First-principles data

## GeSi (R3m)
GFN1-xTB (tight binding) results
ΔE vs. P4322 order: 4.329 meV/atom